Calculated properties

Task: estimate the r²SCAN result for lithium metavanadate [Pbcn].
Answer: high-frequency dielectric constant ε∞ (r2SCAN) 3.61

Q: What does r2SCAN+DMFT at 600 K with a fixed double counting, paramagnetic, with an assumed rate for phonons give for Co5Ga8 [I41/a] (double counting: fixed, bands: r2scan, kelvin: 600) (remark: with mostly assumed scattering)?
A: The electrical resistivity at 600 K from dynamical mean-field theory is 182 μΩ-cm and the Seebeck coefficient S at T = 600 K from dynamical mean-field theory is -3 uV/K.

Q: What does r²SCAN give for cubic perovskite BaNbO3(210) surface?
A: The surface formation energy is 1.5 J m⁻².

Task: estimate the Boltzmann equation in r2SCAN result for Ag2MgGeTe4 [I-4] (temperature: 300).
Answer: average lattice thermal conductivity at 300 K from the Boltzmann transport equation with r2SCAN 1.07 W/m-K, lattice thermal conductivity along the least conductive direction at 300 K (BTE, r2SCAN) 1.06 W/m-K, r2SCAN Boltzmann-transport lattice thermal conductivity anisotropy (highest/lowest direction) at 300 K 1.01, mean relative phonon linewidth at 300 K (r2SCAN) 4.0 % and coherence fraction κC/(κP + κC) at 300 K from r2SCAN BTE calculations 7.39 %

Task: estimate the Meep, on r2SCAN result for CuGe3Si [R-3m].
Answer: WGP extinction ratio at 365 nm 47.2 dB and TM transmittance of the wire-grid polarizer at 365 nm 59 %

Q: What does r2SCAN+rVV10 give for MgCd2Sb2 [P42/nmc] (temperature: 300)?
A: The r2SCAN-BTE phonon thermal conductivity at 300 K, maximised over all directions is 0.66 W/m-K, the average LTC at 300 K excluding isotope scattering, from r2SCAN Boltzmann transport calculations is 0.59 W/m-K, the 4ph scattering rate Γ_4ph normalised by the total rate for heat-carrying modes at 300 K (BTE with r2SCAN force constants) is 25.7 %, the κ-weighted median phonon MFP (r2SCAN, BTE, 300 K) is 4.6 nm, the κ_lat along the a axis at 300 K from the phonon Boltzmann equation in r2SCAN is 0.66 W/m-K and the lattice contribution to the thermal conductivity along b at 300 K (Boltzmann transport, r2SCAN meta-GGA) is 0.66 W/m-K.

Q: What does r2SCAN+U, with HSE06's ε∞ give for Fe2TaO5 [P-1]?
A: The wavenumber of the highest vibrational mode at the Brillouin zone center with TO–LO splitting is 817 cm^-1 and the maximum refractive index n over all polarization directions is 2.33.

Task: estimate the GGA-PBEsol result for V2Be3Zn [P63/mmc].
Answer: E_f -0.1 eV/atom

Q: What does Boltzmann equation in r2SCAN give for CuB6Se2 [C2/c] (temperature: 300)?
A: The mean relative phonon linewidth at 300 K (r2SCAN) is 4.1 % and the coherence fraction κC/(κP + κC) at 300 K from r2SCAN BTE calculations is 12.64 %.

Task: estimate the r²SCAN result for CaNd3Sc4Te8 [P2/m] (spin-paired calculation).
Answer: E_f -1.5 eV/atom

Q: What does r2SCAN+rVV10 give for calcite-type GaBO3 [R-3c]?
A: The rigidity modulus is 120 GPa and the Young's modulus is 304 GPa.

Task: estimate the Boltzmann equation in the hybrid HSE06 result for BeCo2O4 [P63mc].
Answer: relative coherence contribution to the lattice thermal conductivity at 300 K (BTE, HSE06) 0.66 %, κL anisotropy (max/min) at 300 K from the HSE06 phonon BTE 1.01, HSE06 lattice thermal conductivity along the least conductive direction at 300 K 57.6 W/m-K, mean frequency-normalised phonon linewidth at 300 K from HSE06 Boltzmann transport 0.26 % and orientationally averaged κph at T = 300 K from the BTE with HSE06 force constants 57.81 W/m-K